Task: estimate the PBE0 result for Zr15O29(TeO3) (space group P1).
Answer: net spin moment 0.0 Bohr magnetons per atom

Task: estimate the DFT (r2SCAN) result for CoFeV$_2$Zr$_2$ (space group Amm2, No. 38).
Answer: net spin moment 0.0 Bohr magnetons per atom

Q: What does r2SCANh give for Ga$_{24}$In$_7$SiN$_{32}$ (space group P$\bar{4}$3m, No. 215)?
A: The net spin moment is 0.0 Bohr magnetons per atom.

Task: estimate the r2SCAN+U result for Cu$_3$Sr$_2$O$_5$ (space group Cmmm, No. 65).
Answer: net spin moment 0.0 Bohr magnetons per atom

Task: estimate the DFT (r2SCAN) result for VBi$_3$O$_7$ (space group P$\bar{1}$, No. 2).
Answer: net spin moment 0.0 Bohr magnetons per atom

Q: What does hybrid DFT (HSE06) give for Bi2MgSnO6 (space group R3, no. 146)?
A: The net spin moment is 0.0 Bohr magnetons per atom.

Q: What does HSE06+D3 give for InTeO$_3$F (space group P2$_1$/c, No. 14)?
A: The net spin moment is 0.0 Bohr magnetons per atom.

Task: estimate the r2SCANh result for Ti$_{15}$LuO$_{32}$ (space group P$\bar{4}$m2, No. 115) (remark: the magnetic order is undecided).
Answer: net spin moment 0.0 Bohr magnetons per atom

Task: estimate the PBE0 result for Zr8GeSi7O32 (space group I-4).
Answer: net spin moment 0.0 Bohr magnetons per atom

Q: What does DFT (r2SCAN) give for Na2Sb4O11 (space group R-3c)?
A: The net spin moment is 0.0 Bohr magnetons per atom.

Task: estimate the DFT (r2SCAN) result for W$_2$NdKO$_8$ (space group C2/m, No. 12) (remark: 4f moments left out).
Answer: net spin moment 0.0 Bohr magnetons per atom

Q: What does r2SCANh give for MoVFeO$_7$ (space group P$\bar{1}$, No. 2)?
A: The net spin moment is 0.0 Bohr magnetons per atom.

Q: What does rev-vdW-DF2 give for Bi$_2$AsS$_2$ (space group C2/m, No. 12)?
A: The net spin moment is 0.0 Bohr magnetons per atom.

Task: estimate the r2SCAN+rVV10 result for TaTi$_4$N$_4$ (space group I4/m, No. 87).
Answer: net spin moment 0.0 Bohr magnetons per atom

Task: estimate the r2SCANh result for In$_7$YLa$_{24}$O$_{48}$ (space group Cm, No. 8).
Answer: net spin moment 0.0 Bohr magnetons per atom

Q: What does r2SCAN+D4 give for Ce$_2$SiBr$_2$ (space group R$\bar{3}$m, No. 166) (remark: the magnetic order is undecided)?
A: The net spin moment is 0.0 Bohr magnetons per atom.

Task: estimate the hybrid DFT (HSE06) result for GaSrN (space group P4/nmm, No. 129).
Answer: net spin moment 0.0 Bohr magnetons per atom

Task: estimate the r2SCAN+rVV10 result for K$_3$SbSe$_4$ (space group R3c, No. 161).
Answer: net spin moment 0.0 Bohr magnetons per atom

Q: What does r2SCAN+rVV10 give for MgNd$_2$Se$_4$ (space group Fd$\bar{3}$m, No. 227) (remark: 4f moments left out)?
A: The net spin moment is 0.0 Bohr magnetons per atom.

Task: estimate the DFT (r2SCAN) result for 2H-GaAgO$_2$.
Answer: net spin moment 0.0 Bohr magnetons per atom

Task: estimate the DFT (r2SCAN) result for Al$_3$FeY$_3$Si$_2$ (space group P$\bar{6}$2m, No. 189).
Answer: net spin moment 0.0 Bohr magnetons per atom

Q: What does r2SCAN+rVV10 give for MoTeSe (space group P$\bar{3}$m1, No. 164)?
A: The net spin moment is 0.0 Bohr magnetons per atom.

Task: estimate the DFT (r2SCAN) result for ZnAg$_2$SiO$_4$ (space group Pc, No. 7).
Answer: net spin moment 0.0 Bohr magnetons per atom

Task: estimate the r2SCAN+rVV10 result for cubic perovskite SrSiO$_3$.
Answer: net spin moment 0.0 Bohr magnetons per atom